DFT results

1. Hf2Si–Si(001) interface, with O segregated at the interface: r2SCAN with HSE06 band edges (remark: this method failed its lab check) φBn 0.30 eV, φBp 0.82 eV
2. K as an interstitial at the interface of SiO2 on Si(110), abrupt model, 0.8×10¹⁴ per cm²: DFT (r2SCAN) (remark: another sort of site lies lower; a nearly equal site gives another shift; an idealized interface; this method failed its lab check) segregation energy relative to bulk silicon -6.01 eV
3. GaS/InSe heterobilayer: r2SCAN+rVV10 binding energy per unit area 11.85 meV/Å^2, vertical distance between the layers 3.472 Å, interface dipole -0.056 eV
4. Sr–GaAs(110) interface: r2SCAN with HSE06 band edges (remark: this method failed a lab check: a barrier's change between two contacts on one III–V crystal; this method failed a lab check: a barrier's change between two nitrides or other such compounds on Si or Ge) φBn 0.44 eV, φBp 0.79 eV